Simulation summary

MgSc<sub>2</sub>SnO<sub>6</sub> (space group R3), holes by HSE06+SOC → Seebeck coefficient at 600 K (doping 1e+18 per cm³) 865 μV/K, Seebeck coefficient at 600 K (doping 1e+19 per cm³) 666 μV/K, Seebeck coefficient at 600 K (doping 1e+20 per cm³) 468 μV/K, Seebeck coefficient at 600 K (doping 1e+21 per cm³) 270 μV/K